formula, theory, remark, E(Co_Nb + V_Nb pair) − E(most stable Co state there) [eV]
intergranular diffusion of cobalt along the Σ5(310)[001] symmetrical tilt boundary of bcc niobium, RPBE, the same calculation in r2SCAN missed its lab check, 0.65